Calculated properties

Task: estimate the HSE06 on r2SCAN geometries result for an O atom (bonded to 3 Ga; 3.14 Å from the defect) at interstitial H (charge +1; as a hydroxyl; nearest metals Zn at 2.3 Å, Zn at 2.5 Å, Ga at 2.7 Å, Ga at 3.0 Å and In at 3.0 Å) in amorphous InGaZnO4 quenched at 270 K/ps (remark: such values missed their lab check; a learned potential made the glass).
Answer: quadrupole coupling C_Q of ¹⁷O 6.15 MHz

Task: estimate the DFT-r2SCAN result for Fe_Pt at the (111) CTB in cubic Pt [Fm-3m].
Answer: magnetic moment of Fe (on the site nearest the fault plane) 3.51 μB and magnetic moment of Fe (far from the fault) 3.51 μB

Q: What does PBEsol ΔSCF on r2SCAN geometries give for the F_O-Zr_Al complex in alpha-Al2O3 [R-3c] (charge -2, atom: F with 2 Al at 1.81 to 1.93 Å, 5 O at 2.17 to 2.36 Å and 1 Zr at 2.20 Å, part of the defect) (remark: such values missed their lab check, which had only other elements)?
A: The core-level F 1s binding-energy shift (relative to F on O's site at charge +1) is -4.14 eV.

Task: estimate the HSE06//r2SCAN+rVV10 result for the removal of one surface atom as GaF3(g) on hydroxyl-covered β-Ga2O3(010) (terminal OH: 5.8/nm², bridging OH: 5.8/nm²) after an uptake of 2.9 HF/nm² (1.37 nm² surface cell) (remark: not checked against measurements; an upper bound; the starting surface has a lower form).
Answer: removal energy (at the easiest site found, with any ligands taken from the surface) 4.60 eV

Q: What does DD-RSH-CAM give for Mo on Zn's site in Zn4SeS3 [P-43m] (an ordered alloy)?
A: The distance from the Mo atom to its nearest neighbour, S (charge -1) is 2.48 Å and the displacement of the Mo atom from the lattice site (charge -1) is 0.42 Å.

Task: estimate the rev-vdW-DF2 result for the band of the antisymmetric Hf-O stretch of O bonded to three Hf (mixed with the symmetric Hf-O stretch of OH bonded to two Hf; the 3rd highest in wavenumber of 3 such; one mode per cell) at the reacting site after the step O-H* + HfCl4 → O-HfCl3* + HCl on OH-terminated monoclinic HfO2(001) (7.6 bridging OH nm⁻²) (cell area 1.1 nm²) (remark: such values missed their lab check in r2SCAN+rVV10; the product may have lower forms; less sure, as it couples to atoms that were held).
Answer: harmonic wavenumber 495 cm-1

Task: estimate the DFT-r2SCAN result for interstitial H in amorphous In-Ga-Sn oxide (In:Ga:Sn = 4:1:1) (mean over O sites bonded to 1 In + 2 Ga) (remark: a learned potential made the glass; not checked against measurements).
Answer: energy relative to the average O site (charge +1) 0.07 eV

Q: What does PW6B95-D3(BJ)//ωB97X-D3(BJ) give for the reactant complex of the gas-phase abstraction Rh(MeCp)(chd) + NH2 → Rh(cyclo[CH2CHCHCHCHCH])(MeCp) + NH3 (doublet; chd: 1,3-cyclohexadiene) (remark: not checked against measurements)?
A: The enthalpy at 298 K relative to the separated reactants is -83.8 kJ/mol.